DFT results

DFT-LDA gives In2Ga2AsP2Sb [P2] (+2% biaxial strain in the (100) plane, other dimensions held) a strain energy per atom of 8.929 meV atom⁻¹ and a direction-averaged in-plane stress σ_ip (positive for tension) of 2.732 GPa.